DFT results

r²SCAN0 gives Ag8Bi7MoF32 (C2/m) a ΔH_f of -2.2 eV atom⁻¹.
hybrid DFT (HSE06) gives MgZn7In8P8S8 (P1) a ΔH_f of -0.6 eV atom⁻¹.
DFT (r2SCAN) predicts that Y4MgGa12 (Im-3m) has a ΔH_f of -0.5 eV atom⁻¹.
DFT (r2SCAN) predicts that 12R-Ba4ZrRu3O12 has a ΔH_f of -2.4 eV atom⁻¹.
DFT (r2SCAN) predicts that BaAgSF (P4/nmm) has a ΔH_f of -2.3 eV atom⁻¹.
r²SCAN+rVV10 predicts that Ga2AlN3 (Imm2) has a ΔH_f of -1.0 eV atom⁻¹.
DFT (r2SCAN) predicts that Ba4ZnSi3 (Amm2) has a ΔH_f of -0.4 eV atom⁻¹.
DFT (PBEsol) gives ThNi2Si2 (I4/mmm) a ΔH_f of -0.9 eV atom⁻¹.
r²SCAN+rVV10 gives Rb2SnTe5 (I4/mcm) a ΔH_f of -0.7 eV atom⁻¹.
DFT (r2SCAN) gives Ta24W7Ge (Fm-3m) a ΔH_f of 0.0 eV atom⁻¹.
r²SCAN+rVV10 predicts that Sc3SbS (Pnma) has a ΔH_f of -1.4 eV atom⁻¹.
r²SCAN+rVV10 predicts that cubic zirconium nitride has a ΔH_f of -2.0 eV atom⁻¹. Measurements on ZrN (Fm-3m) find a formation enthalpy of -87 kcal/mol (298 K).
DFT (r2SCAN) predicts that Ba3Pb2MgO8 (Pm) has a ΔH_f of -2.1 eV atom⁻¹.
DFT (PBEsol) gives Sc8Si7O24(PO4) (Cm) a ΔH_f of -3.2 eV atom⁻¹.
DFT (r2SCAN) predicts that VSi2 (vanadium disilicide) (Cmcm) has a ΔH_f of -0.3 eV atom⁻¹. As measured, VSi2 (P6222) has a formation enthalpy of -30 kcal/mol (298 K).
DFT (r2SCAN) predicts that Ag2HgGeTeSe3 (P1) has a ΔH_f of -0.2 eV atom⁻¹.
r²SCAN+rVV10 gives CsGaSe2-mC16 a ΔH_f of -1.2 eV atom⁻¹.
r²SCAN+rVV10 gives CdS (cadmium sulphide) (P6_3mc) a ΔH_f of -0.8 eV atom⁻¹. Experimentally, CdS (hexagonal, P63mc) has a formation enthalpy of -149.4 kJ/mol, or -0.7742 eV/atom (298 K).
r²SCAN+U predicts that Mg8V5O16 (C2/m) has a ΔH_f of -2.7 eV atom⁻¹.
DFT (r2SCAN) predicts that wolframite InTaO4 (P2/c) has a ΔH_f of -2.6 eV atom⁻¹.
HSE06+D3 predicts that BaIn2Te4 (Cccm) has a ΔH_f of -0.9 eV atom⁻¹.
DFT (r2SCAN) predicts that AgZn3GaSe5 (P1) has a ΔH_f of -0.7 eV atom⁻¹.
DFT (r2SCAN) predicts that Mn3Ir (P6_3/mmc) has a ΔH_f of -0.3 eV atom⁻¹.
DFT (r2SCAN) predicts that ScNbO2 (P2_1/m) has a ΔH_f of -2.8 eV atom⁻¹.